SrCaF2Br2 (P-1) by r²SCAN -> formation energy -3.34 eV/atom
Ga4Al2N3As3 (P-4m2) by PBEsol -> density of states within about 0.4 eV of the Fermi level 0.156 states/eV per atom